Computed values

Nb2O5 (P2/m) was studied in LDA (VWN) (remark: doubtful: it includes the strain energy of another functional's geometry), where its energy relative to the I4/mmm phase equals -163.8 meV per atom.
Within DFT-LDA, Nb2 S5 (Pmmn) is found to have an energy relative to the I4/mmm phase of -174.4 meV per atom.